Within r2SCAN, La2FePdGe4 (Amm2) is found to have a volume of 21 Å³ per atom.
Within r2SCAN, Mg4PdAg3 (P4/mmm, tetragonal) is found to have a volume of 17 Å³ per atom.
Ta2Ru3Pd3 (Pmmm, orthorhombic) was studied in r2SCAN, where its volume equals 15 Å³ per atom.
Zr3Fe2Pd (P4/mmm, tetragonal) was studied in r2SCAN, where its volume equals 17 Å³ per atom.